Crystal, Case, Functional, Remark, "d_Ge-As (new bond, final state) [Å]", "d_H-As (new bond, final state) [Å]"
clean GaAs(001)-c(4×4)β, "reaction GeH4(g) → GeH3* + H* (dissociative adsorption) at the two atoms of one dimer (bare As and bare As), the dimer is the middle one of its block, 1.28 nm² cell", r2SCAN+rVV10, other bonds change too, 2.43, 1.56